Calculated properties

At the rev-vdW-DF2 level, the band of the torsion of SeH bonded to Hf (one mode per cell) at the reacting site after the step O-HfCl3* + H2Se → O-HfCl2(SeH)* + HCl (earlier: HfCl4 binds at O-H and loses Cl as HCl) on (101)-oriented alpha-cristobalite SiO2 with 4.9 Q3 Si-OH surface sites per nm² (slab model with a cell area of 1.6 nm²) (remark: such values missed their lab check in r2SCAN+rVV10; the product may have lower forms; less sure, as it couples to atoms that were held) shows a harmonic wavenumber of 303 cm-1.
According to r2SCAN+rVV10, the band of the bend of OH bonded to two Hf (the 2nd highest in wavenumber of 3 such; 4 modes per cell) on hydroxyl-covered monoclinic HfO2(001) with 7.6 bridged OH groups per nm² (slab model with a cell area of 1.1 nm²) (remark: such values missed their lab check in r2SCAN+rVV10) has a harmonic wavenumber (intensity-weighted mean) of 715 cm-1 and a harmonic wavenumber with D in place of H of 539 cm-1.